Simulation summary

* hydroxylated monoclinic ZrO2(001), with 7.5 bridging OH per nm², band of the O-H stretch of OH bonded to Hf and two Zr (one mode per cell) at the reacting site after the step O-H* + HfCl4 → O-HfCl3* + HCl, 1.1 nm² cell: GGA-PBEsol (remark: not checked against measurements; the product may have lower forms) infrared intensity (per cell, field normal to the surface) 0.0 km/mol
* clean amorphous Al2O3 surface, surface Al atom (bonded to 3 O, and to O of the adsorbate; 0.1 Å below the adsorbate-free surface's top heavy atom) beside reacted acetic acid (split into C2H3O2 (on Al) and H (on O)), coverage 0.90 × 10¹⁴ cm⁻²: r2SCAN+rVV10 (remark: one small patch, and a learned potential made the glass; other products may be lower) shortest bond length Al-O 1.70 Å, longest bond length Al-O 1.80 Å, bond length Al-O (to the adsorbate) 1.78 Å
* MoTe2 (2H polytype, P63/mmc) containing 5.4×10²⁰ Ti atoms per cm³ on 4.17% of its Mo lattice sites, bulk layered crystal, periodic array of neutral dopants, at the undoped r2SCAN+rVV10 lattice, site symmetry mm2: r2SCAN+rVV10 (remark: not checked against measurements; another form is close in energy, and other methods may prefer it) mean nearest-neighbor distance of Ti 2.746 Å, shortest nearest-neighbor distance of Ti 2.737 Å, longest nearest-neighbor distance of Ti 2.765 Å, displacement of Ti from the lattice site 0.04 Å, magnetic moment per dopant 1.98 μB, mean nearest-neighbor distance of the replaced atom in the undoped host 2.722 Å
* 4H-SiC(0001), with one OH on each top Si atom, ordered monolayer of the aminosilane C14H16F17NSi (O-H* + R-SiMe2(NMe2) → O-SiMe2R* + HNMe2, R = 1H,1H,2H,2H-perfluorodecyl), 2.04 molecules per nm², 1 per cell: rev-vdW-DF2 (remark: this kind of calculation missed its lab check; on the hexagonally stacked one of this polytype's two terraces; such tilts were far too large; the reference surface relaxed to a lower form) tilt of the tails from the surface normal 55 degrees
* hexagonal vanadium aluminum carbide (#194), O interstitial, O incorporated from H2O with loss of H2, at its preferred site coordinated to 3 Al and 2 V: r²SCAN (remark: not checked against measurements) solution energy (without zero-point energy) -0.85 eV, solution energy (with zero-point energy) -1.06 eV
* SiO2/Si3N4, Si atom (bonded to 3 N at 1.72 to 1.79 Å and 1 Si at 2.29 Å; bonded to the added Si; 6.2 Å into the amorphous Si3N4 from the interface) at interstitial Si (charge -2; 5.8 Å into the amorphous Si3N4 from the interface) in a stack: HSE06 ΔSCF (remark: atoms' shifts narrowly missed their lab check; one small model of the interface; includes a wider rearrangement of the stack; a bond of the stack has broken; the frozen core made Si's shifts 12% too large in test molecules) core-level Si 2p binding-energy shift (relative to the same atom without the defect) -1.67 eV
* Si(100)-(2×1):Cl with one Cl per dimer Si atom, one impact of a neutral 75 eV Ar atom, perpendicular incidence, target point 0.1 Å from the highest Si, line 0.75 Å from Cl lying 1.9 Å above the top and 0.10 Å from Si lying at the top, substrate at 0 K, snapshot at the projectile's force maximum: r2SCAN+rVV10 on r2SCAN geometries (remark: not checked against measurements; one trajectory, not a mean) potential energy (relative to the slab at rest and the projectile far away) 26.00 eV
* HBr adsorption complex on clean Ru(10-10), coverage 1.09 per nm², reacted: split into Br (on Ru) and H (on Ru), 1 Br-H bond opened: RPBE (remark: the same calculation in r2SCAN+rVV10 missed its lab check; other products may be lower) reactive adsorption energy from the gas (negative if exothermic) -2.04 eV
* wurtzite gallium nitride (#186), substitutional S on the N site complexed with substitutional P on the N site, charge +1, atom: Ga with 2 N at 1.89 Å, 1 P at 2.18 Å and 1 S at 2.25 Å, 2.2 Å from the defect: HSE06 ΔSCF on r2SCAN geometries (remark: such values missed their lab check, which had only other elements) core-level Ga 2p binding-energy shift (relative to the perfect crystal) 0.56 eV
* reactant complex of the gas-phase protolysis Pt(CH3)(cod)F + HF → Pt(cod)F2 + CH4, singlet; cod: 1,5-cyclooctadiene: ωB97X-D3(BJ) Pt-C distance (bond that the reaction breaks) 2.03 Å, Pt-C Mayer bond order (bond that the reaction breaks) 0.94, H-F distance (bond that the reaction breaks) 0.97 Å, H-F Mayer bond order (bond that the reaction breaks) 0.84, Pt-F distance (bond that the reaction forms) 3.72 Å, Pt-F Mayer bond order (bond that the reaction forms) 0.00
* gaseous B(SiMe3)Cl2, name: dichloro(trimethylsilyl)borane: binary-encounter-Bethe (BEB) theory on G0W0 levels//ωB97X-D3(BJ) (remark: not checked against measurements) electron energy at the peak of the ionization cross section 68 eV
* low-density amorphous InGaZnO4 (4.75 g/cm³), O atom (of a hydroxyl; neighbours Zn at 1.91 Å (which has 3 O), Ga at 1.95 Å (4 O); H at 0.972 Å; 0.97 Å from the defect) at interstitial H (charge +1; as a hydroxyl; nearest metals Zn at 2.4 Å, Ga at 2.5 Å, Zn at 2.7 Å, Zn at 3.3 Å and Zn at 3.3 Å), 1 eV line broadening, absolute energy scale set by the measured peak of ZnO: r2SCAN with a full core hole (remark: such values missed their lab check; a learned potential made the glass; includes a lasting rearrangement of the glass) onset of the O K-edge absorption (where the cross-section reaches 0.25 Mb) 533.70 eV, centroid of the O K-edge absorption (over 528 to 548 eV) 539.33 eV, peak energy of the O K-edge absorption (1st of 2 peaks) 536.6 eV, peak energy of the O K-edge absorption (2nd of 2 peaks) 544.7 eV
* gaseous GeH(OMe)3, name: trimethoxygermane: G0W0@ωB97X-D3(BJ)//ωB97X-D3(BJ) binding energy of occupied level 1 (counted from the highest, with levels of like energy grouped) 10.7 eV, binding energy of occupied level 2 (counted from the highest, with levels of like energy grouped) 10.9 eV, binding energy of occupied level 3 (counted from the highest, with levels of like energy grouped) 11.6 eV, binding energy of occupied level 4 (counted from the highest, with levels of like energy grouped) 12.5 eV, binding energy of occupied level 5 (counted from the highest, with levels of like energy grouped) 13.7 eV, binding energy of occupied level 6 (counted from the highest, with levels of like energy grouped) 15.0 eV
* ordered Hf0.5Zr0.5O2 (#2), substitutional Mn on the Hf site, alloy with ordered site occupancies: HSE (remark: less sure for a partly filled d or f shell; the carriers may be the host's own; a charge may not be stable; the host's gap may be too narrow; this method missed its lab check) transition level above valence band (+3/0) 0.64 eV, transition level below conduction band (+3/0) 4.81 eV
* amorphous In-Ga-Zn oxide (In:Ga:Zn = 1:1:4), O atom (neighbours Ga at 1.82 Å (which has 4 O), Zn at 1.88 Å (4 O), Zn at 1.96 Å (4 O)), defect-free, quenched sample 6, 1 eV broadening, energy scale calibrated to ZnO's measured peak: LAK with a full core hole on r2SCAN geometries (remark: such values missed their lab check; a learned potential made the glass) onset of the O K-edge absorption (where the cross-section reaches 0.25 Mb) 531.87 eV, centroid of the O K-edge absorption (over 528 to 548 eV) 538.65 eV, peak energy of the O K-edge absorption (1st of 2 peaks) 534.3 eV, peak energy of the O K-edge absorption (2nd of 2 peaks) 537.3 eV
* dimerized Si0.5Ge0.5(100)-(2×1) with all dimer atoms singly capped by hydrogen, etch step (*Si)SiH3 → *SiH + SiH2(g) (SiH2 leaving; once the site has reacted with 2 H2), Si site (starting bonds H 1.48, H 1.49, H 1.49, Si 2.35 Å) whose 1.48 Å and 2.35 Å bonds are both broken, cell area 1.22 nm²: RPBE//r2SCAN+rVV10 (remark: r2SCAN+rVV10 missed its lab check on desorption; may include the relief of strain in an etched pit; one random arrangement of the alloy) reaction energy (to the separated products) 2.09 eV
* amorphous In-Ga-Zn-O (In:Ga:Zn = 1:3:2), O atom (bonded to 2 In and 2 Zn; 2.59 Å from the defect) at interstitial H (charge -1; as a hydroxyl; nearest metals Zn at 2.4 Å, Ga at 2.4 Å, In at 2.7 Å, Zn at 2.8 Å and Zn at 2.8 Å): HSE06 on r2SCAN geometries (remark: such values missed their lab check; a learned potential made the glass; metals trap two of the electrons, and in HSE06 such forms are almost never as stable as charge +1) quadrupole coupling C_Q of ¹⁷O 1.80 MHz
* H_i in a-In-Zn-O (In:Zn = 1:2): HISS + transition-state theory with r2SCAN prefactors (remark: a learned potential made the glass; the activation energy is too high, to judge by measurements) standard deviation over samples of the activation energy of the defect's diffusivity (charge +1, 100 to 400 °C) 0.15 eV
* 6-atom Sb cluster on the bare TiC(100) surface, most stable cluster geometry obtained, surface reaction not included: GGA-PBEsol (remark: the same calculation in r2SCAN+rVV10 missed its lab check; a larger cell may hold a lower, longer shape) binding energy per atom against isolated adatoms (positive if bound) 0.52 eV, energy to detach one atom as an isolated adatom 0.49 eV, binding energy per atom against free atoms (positive if bound) 3.56 eV, energy to split into adsorbed clusters of 4 and 2 atoms -0.17 eV, energy to split into adsorbed clusters of 3 and 3 atoms 0.13 eV
* Si3N4-covered Si(001), N atom (bonded to 3 Si at 1.74 to 1.79 Å; 2.7 Å from the defect's centre; 0.4 Å into the Si from the interface) at an N vacancy with added 2 F (charge 0; spin moment 1 μB; at the interface) in a stack: HSE (remark: one small model of the interface) intrinsic-atomic-orbital (IAO) charge of N (ground state) -1.08 e
* amorphous In-Zn-O with In:Zn = 5:1, In atom (bonded to 6 O; to 7 O without the defect; 2.93 Å from the defect) at interstitial H (charge -1; as a hydroxyl; nearest metals Zn at 2.4 Å, In at 2.6 Å, In at 2.6 Å, In at 2.7 Å and In at 2.9 Å): LAK on r2SCAN geometries (remark: such values missed their lab check, which had only other elements; a learned potential made the glass; metals trap two of the electrons, and in HSE06 such forms are almost never as stable as charge +1; includes a lasting rearrangement of the glass) quadrupole coupling C_Q of ¹¹⁵In 184 MHz
* tetragonal Ti2CN (#141), vacancy-assisted Ga migration, alloy with ordered site occupancy, diffusing atom at a Ti lattice site, forming a pair with a missing Ti atom: r²SCAN (remark: not checked against measurements) solute-vacancy binding energy (positive if they attract) 0.09 eV
* gas-phase ligand exchange TiHCpCl2 + SiH4 → TiH2CpCl + SiH3Cl: transition-state theory with Eckart tunneling on ωB97M-V//ωB97X-D3(BJ) (remark: not checked against measurements) log10 of the rate constant in cm³ molecule⁻¹ s⁻¹ (100 °C, high-pressure limit) -27.0, log10 of the rate constant in cm³ molecule⁻¹ s⁻¹ (200 °C, high-pressure limit) -24.2, log10 of the rate constant in cm³ molecule⁻¹ s⁻¹ (300 °C, high-pressure limit) -22.3, log10 of the rate constant in cm³ molecule⁻¹ s⁻¹ (400 °C, high-pressure limit) -21.0
* adsorbate-free W(110), Sn atom (bonded to 4 W of the surface) of reacted SnCl4 (split into Sn (on W) and 4 × Cl (on W)), coverage 0.88 × 10¹⁴ cm⁻²: PBEsol ΔSCF on r2SCAN+rVV10 geometries (remark: not checked against measurements; other products may be lower) core-level Sn 3d5/2 binding-energy shift (relative to Sn bonded to 4 Cl in gaseous SnCl4, after adding the adsorbate-free surface's work function) -5.67 eV